* α-cristobalite SiO2(101) with 4.9 single silanols per nm², C atom (in C4H12N2Si; bonded to 2 H and N) of the adsorbed product of the step O-SiH(NMe2)2* + H → O-SiH(NMe2)(NMeCH2)* + H2 (earlier: SiH(NMe2)3 binds at O-H and loses NMe2 as HNMe2), coverage 0.61 per nm²: PBEsol ΔSCF on r2SCAN+rVV10 geometries (remark: its lab check passed, but had no case like this; the product may have lower forms; about the mean of a spin-split line) C 1s XPS binding energy referred to the vacuum level of the surface before adsorption and calibrated to a single measured peak 290.47 eV